formula, symmetry, system, method, result, experimental value
tetragonal PbPd₅As, P4/mmm, ε_biax = -1.6% in the (001) plane, r²SCAN, length of lattice vector a 3.978 Å; c-axis length 7.351 Å; density 11.62 g/cc; average nearest-neighbour interatomic distance 2.585 Å; minimum first-shell distance around As 2.495 Å; largest As–ligand distance in the first coordination shell 2.495 Å, -
monoclinic KGeVCl₆, C2, spin-parallel state, PBEsol, length of lattice vector a 6.507 Å; b 11.27 Å; c-axis length 6.742 Å; density 2.522 g/cc; average nearest-neighbour interatomic distance 2.475 Å, -
C3H6CrN2O6, P21/m, -2.25% biaxial strain in the (001) plane, r2SCAN+rVV10, length of lattice vector a 7.316 Å; b 6.206 Å; c-axis length 8.148 Å; density 2.088 g/cc; average nearest-neighbour interatomic distance 1.194 Å; minimum first-shell distance around Cr 1.562 Å, -
monoclinic GaInCd₂Ag₂, Pm, ε_biax = +2.4% in the (001) plane, r²SCAN, length of lattice vector a 5.672 Å; b 3.151 Å; c-axis length 6.909 Å; density 8.423 g/cc; average nearest-neighbour interatomic distance 2.845 Å; minimum first-shell distance around Cd 2.888 Å, -
tetragonal TlFe₂Se₂, I4/mmm, -, PBEsol, length of lattice vector a 3.611 Å; c-axis length 15.00 Å; density 8.049 g/cc; average nearest-neighbour interatomic distance 2.611 Å, "a = 3.89, c = 14 Å"
orthorhombic MnBAsO, Pmc2₁, at a pressure of 12 GPa, PBEsol, length of lattice vector a 2.729 Å; b 8.001 Å; c-axis length 4.197 Å; density 5.678 g/cc; average nearest-neighbour interatomic distance 1.814 Å; minimum first-shell distance around B 1.370 Å, -
orthorhombic Ti₅Co₆Nb, Cmmm, -, r²SCAN, length of lattice vector a 4.241 Å; b 12.73 Å; c-axis length 6.022 Å; density 7.005 g/cc; average nearest-neighbour interatomic distance 2.579 Å; minimum first-shell distance around Co 2.568 Å, -
rhombohedral ZnHg₂PbS₄, R3m, -, HSE06, length of lattice vector a 4.114 Å; c-axis length 43.25 Å; density 6.302 g/cc; average nearest-neighbour interatomic distance 2.526 Å, -